DFT (PBE) predicts that Ag2La [Imma] has a formation energy from the elements of -0.31 eV per atom.
r2SCAN+rVV10 gives Sb2SeS2 [P21] a ρ_calc of 4.53 g/cc, an energy relative to the most stable decomposition products of 38 meV per atom and a cohesive energy per atom of 3.16 eV per atom.
DFT (r2SCAN) gives Li4O5U [I4/m] (spin-paired calculation) a modulus of rigidity of 55 GPa and an E-modulus of 137 GPa.
DFT (PBEsol) gives CoO(OH) [R3m] a ρ_calc of 5.05 g/cc. Measurements on CoO(OH) (NaHF2 type, R-3m) find a density of 4.92 g/cm³ (X-ray density, X-ray powder diffraction).
DFT (r2SCAN) predicts that NiAs-type MgS [P63/mmc] has a formation energy from the elements of -1.41 eV per atom. In experiments on MgS (rock salt, Fm-3m), the formation enthalpy is -346 kJ/mol.
evGW0 predicts that Ba2O3 [P4/mmm] has a calculated energy band gap of 3.22 eV.
hybrid DFT (HSE06) predicts that FNaNb6O15 [Amm2] has a formation energy from the elements of -2.71 eV per atom.
r2SCAN+U gives BiMnO5P [P21/c] a formation energy from the elements of -2.18 eV per atom.
DFT (r2SCAN) predicts that SrMnPF [P4/nmm] has an average volume per atom of 18.3 Å^3/atom.
hybrid DFT (HSE06) gives AcPtSb [P213] a calculated direct gap Eg^dir of 0.21 eV.
r2SCAN+U predicts that Li5Fe2Si2O9 [C2/m] has an average volume per atom of 7.9 Å^3/atom.
DFT (r2SCAN) gives Ni2Si [C2/m] (no spin) a formation energy from the elements of -0.50 eV per atom. When Ni2Si (Pnma) is measured, the formation enthalpy is -140.7 kJ/mol (298 K).
DFT (r2SCAN) predicts that Mn3Zn2 [Cmcm] has a calculated energy band gap of 0.00 eV.
DFT (r2SCAN) gives CaFeN [P42/mmc] a formation energy from the elements of -0.71 eV per atom.
DFT (r2SCAN) gives AlNi4Si [P-6m2] a total magnetic moment per atom of 0.00 μB per atom.
DFT (r2SCAN) gives AgAu3Sn [P213] a calculated energy band gap of 0.00 eV.